crystal  space group  system  theory  Λ_median of heat-carrying phonons [nm]  median velocity of the phonons responsible for heat conduction [km s⁻¹]  τ_median of heat-conducting phonons [ps]
Br2Ca3Cu2O4  I4/mmm, no. 139  at 600 K  r²SCAN+rVV10  2.9  2.7  1.3